titanium disilicide (TiSi2) in Fddd, orthorhombic, Ar_{Si} center, a < b < c by RPBE (remark: not checked against measurements) → relative formation energy of Ar (most stable site = 0) under extreme Ti-rich conditions, at which a native defect forms at no energy cost 0.00 eV, relative formation energy of Ar (most stable site = 0) under extreme Si-rich conditions, at which a native defect forms at no energy cost 1.27 eV, relative formation energy of Ar (most stable site = 0) at chemical potentials midway between the two limits 0.00 eV